Simulation summary

Ca-Zn-Bi compound Ca2ZnBi2 (space group No. 14); r²SCAN+rVV10; calculated lowest direct bandgap 0.40 eV; calculated band gap including spin-orbit coupling 0.00 eV
rubidium barium protactinium sulfide (Rb3Ba2PaS6) (space group No. 12); hybrid DFT (HSE06); calculated lowest direct bandgap 3.36 eV; calculated band gap including spin-orbit coupling 3.26 eV; calculated minimum direct band gap with spin-orbit coupling 3.26 eV
La3CuO2Se3 (space group No. 62); hybrid DFT (HSE06); calculated lowest direct bandgap 1.53 eV; calculated band gap including spin-orbit coupling 1.51 eV
NiP4O11 (space group No. 14); hybrid DFT (HSE06); calculated lowest direct bandgap 6.03 eV
calcium bismuth oxide (Ca4Bi2O) (space group No. 139); hybrid DFT (HSE06); calculated lowest direct bandgap 1.74 eV; calculated band gap including spin-orbit coupling 0.86 eV; calculated minimum direct band gap with spin-orbit coupling 1.20 eV
RbSO4F (space group No. 2); DFT (r2SCAN); calculated lowest direct bandgap 3.53 eV
AgAsTeO6 (space group No. 163); hybrid DFT (HSE06); calculated lowest direct bandgap 2.11 eV; calculated band gap including spin-orbit coupling 2.06 eV; calculated minimum direct band gap with spin-orbit coupling 2.06 eV
Al2TeSCl2 (space group No. 8); hybrid DFT (HSE06); calculated lowest direct bandgap 3.17 eV; calculated band gap including spin-orbit coupling 3.09 eV; calculated minimum direct band gap with spin-orbit coupling 3.09 eV
V4O5(PO4)2 (space group No. 1); hybrid DFT (HSE06); calculated lowest direct bandgap 2.72 eV
YP5O14 (space group P1); hybrid DFT (HSE06); calculated lowest direct bandgap 7.47 eV; calculated band gap including spin-orbit coupling 7.45 eV
LiTlZrSe3 (space group P21/m); hybrid DFT (HSE06); calculated lowest direct bandgap 1.40 eV; calculated band gap including spin-orbit coupling 1.32 eV; calculated minimum direct band gap with spin-orbit coupling 1.35 eV
cesium potassium neptunium telluride (Cs3KNp2Te6) (space group No. 12); hybrid DFT (HSE06); calculated lowest direct bandgap 1.69 eV
lithium aluminum boride (LiAlB14) (space group No. 74); hybrid DFT (HSE06); calculated lowest direct bandgap 2.54 eV; calculated band gap including spin-orbit coupling 1.91 eV; vs measured: band gap = 1.82 eV (orthorhombic, single crystal, 300 K, indirect, optical absorption)
lanthanum silver telluride (LaAg5Te4) (space group No. 71); hybrid DFT (HSE06); calculated lowest direct bandgap 0.64 eV; calculated band gap including spin-orbit coupling 0.50 eV; calculated minimum direct band gap with spin-orbit coupling 0.50 eV
silver iridium fluoride (AgIr2F11) (space group No. 140); hybrid DFT (HSE06); calculated lowest direct bandgap 1.75 eV
TlCuF3 (space group I4/mcm); r²SCAN+U; calculated lowest direct bandgap 2.28 eV; calculated band gap including spin-orbit coupling 2.16 eV
potassium aluminum vanadium fluoride (KAlVF6) (space group No. 74); hybrid DFT (HSE06); calculated lowest direct bandgap 3.54 eV
copper zirconium sulfide (Cu2ZrS3) (space group No. 11); hybrid DFT (HSE06); calculated lowest direct bandgap 1.42 eV; calculated band gap including spin-orbit coupling 1.35 eV
KPb2BiCl8 (space group P2/m); hybrid DFT (HSE06); calculated lowest direct bandgap 4.12 eV; calculated band gap including spin-orbit coupling 2.71 eV; calculated minimum direct band gap with spin-orbit coupling 3.07 eV
CrTi3V2(PO4)6 (space group No. 146); hybrid DFT (HSE06); calculated lowest direct bandgap 1.63 eV
C13H16AgBrN2 (space group No. 2); hybrid DFT (HSE06); calculated lowest direct bandgap 4.49 eV; calculated band gap including spin-orbit coupling 4.43 eV
Tl2CdSiSe4 (space group No. 121); hybrid DFT (HSE06); calculated lowest direct bandgap 1.26 eV; calculated band gap including spin-orbit coupling 1.04 eV; calculated minimum direct band gap with spin-orbit coupling 1.04 eV
sodium strontium fluoride (Na2SrF4) (space group No. 141); DFT (r2SCAN); calculated lowest direct bandgap 7.04 eV
MoO2(TeO3) (space group No. 14); hybrid DFT (HSE06); calculated lowest direct bandgap 3.96 eV; calculated band gap including spin-orbit coupling 3.89 eV; calculated minimum direct band gap with spin-orbit coupling 3.94 eV
Cu6CrO8 (space group Fm-3m); hybrid DFT (HSE06); calculated lowest direct bandgap 2.01 eV
CdNi2AsO6 (space group No. 1); r²SCAN+U; calculated lowest direct bandgap 0.79 eV
LiGaP2Se6 (space group No. 163); hybrid DFT (HSE06); calculated lowest direct bandgap 2.00 eV; calculated band gap including spin-orbit coupling 1.80 eV
Ba4Ge3S9Cl2 (space group No. 173); hybrid DFT (HSE06); calculated lowest direct bandgap 3.82 eV; calculated band gap including spin-orbit coupling 3.77 eV; vs measured: band gap = 2.91 eV (hexagonal)
cesium rubidium chromium bromide (Cs3RbCr2Br9) (space group No. 164); hybrid DFT (HSE06); calculated lowest direct bandgap 0.45 eV
NiAs-type BaO (space group No. 194); GW (G₀W₀@r²SCAN); calculated lowest direct bandgap 4.22 eV; quasiparticle renormalization factor Z at the VBM 0.75; Z_CBM 0.84; calculated band gap including spin-orbit coupling 4.13 eV; calculated minimum direct band gap with spin-orbit coupling 4.19 eV; vs measured: BaO (NaCl type, Fm-3m): smallest direct gap = 3.98 eV (single crystal, 2 K, direct gap at X point); BaO (phase not stated): band gap = 3.8 eV (123 to 303 K)
strontium cerium mercury sulfide (Sr2CeHgS5) (space group No. 36); r²SCAN+rVV10; calculated lowest direct bandgap 0.72 eV; calculated band gap including spin-orbit coupling 0.58 eV
SrAl2O(BO3)2 (space group No. 167); GW (G₀W₀@r²SCAN); calculated lowest direct bandgap 8.16 eV; quasiparticle renormalization factor Z at the VBM 0.80; Z_CBM 0.88; calculated band gap including spin-orbit coupling 8.15 eV; calculated minimum direct band gap with spin-orbit coupling 8.15 eV